DFT results

crystal & case & theory & remark & calculated energy band gap [eV] \\
\hline
PtSSe (S-Pt-Se from the bottom) on GaS bilayer in AbbA CaB stacking & stacking written from the bottom layer up, anion sites capitalized, lattice mismatch fully accommodated by strain & optB86b-vdW & not checked against measurements & 1.1 \\